Computed values

Within r2SCAN+rVV10 with HSE06 band edges, the La2Si2O7(011)/LiBr(110) heterojunction, coincidence cell 2 is found to have a valence offset (film less substrate) of -1.50 eV and a conduction offset (film less substrate) of -0.688 eV.

Within r2SCAN+rVV10 with HSE06 band edges, the TeO3(01-12)/monoclinic BiVO4(010) heterojunction is found to have a valence offset (film less substrate) of -1.15 eV and a conduction offset (film less substrate) of -1.14 eV.

Within r2SCAN+rVV10 with HSE06 band edges, the ZnGa2Se4(001)/BaO(100) heterojunction, coincidence cell 2 is found to have a valence offset (film less substrate) of 0.781 eV and a conduction offset (film less substrate) of -0.0180 eV.

Within r2SCAN+rVV10 with HSE06 band edges, the Zr3GeO8(101)/Ca2SiO4(010) heterojunction is found to have a valence offset (film less substrate) of 0.0620 eV and a conduction offset (film less substrate) of -0.153 eV.

Within r2SCAN+rVV10 with HSE06 band edges, the SrMg2Bi2(0001)/Ag2BaS2(0001) heterojunction is found to have a valence offset (film less substrate) of 1.49 eV and a conduction offset (film less substrate) of 0.0698 eV.

Within r2SCAN+rVV10 with HSE06 band edges, the BiOCl(001)/BiOI(001) heterojunction is found to have a valence offset (film less substrate) of -1.02 eV and a conduction offset (film less substrate) of 0.327 eV.

the SrSe(100)/Sr2TiO4(001) heterojunction was studied in r2SCAN+rVV10 with HSE06 band edges, where its valence offset (film less substrate) equals 0.840 eV and its conduction offset (film less substrate) equals 0.246 eV.

the LaOS(201)/TiO2(100) (P4_2/mnm) heterojunction was studied in r2SCAN+rVV10 with HSE06 band edges, where its valence offset (film less substrate) equals 2.06 eV and its conduction offset (film less substrate) equals 1.20 eV.

Within r2SCAN+rVV10 with HSE06 band edges, the Bi2Se3(0001)/rhombohedral Al2O3(0001) heterojunction is found to have a valence offset (film less substrate) of 1.33 eV and a conduction offset (film less substrate) of -6.65 eV.

Within r2SCAN+rVV10 with HSE06 band edges, the ZnGeAs2(110)/SrTiO3(110) heterojunction is found to have a valence offset (film less substrate) of 3.22 eV and a conduction offset (film less substrate) of 0.907 eV.

Within r2SCAN+rVV10 with HSE06 band edges, Ima2 Ca2Ga2O5(010) on P3221 SiO2(10-10) is found to have a valence offset (film less substrate) of 1.85 eV and a conduction offset (film less substrate) of -2.01 eV.

Within r2SCAN+rVV10 with HSE06 band edges, I41/a BaMoO4(001) on Pm-3m SrTiO3(100) is found to have a valence offset (film less substrate) of -1.38 eV and a conduction offset (film less substrate) of 0.813 eV.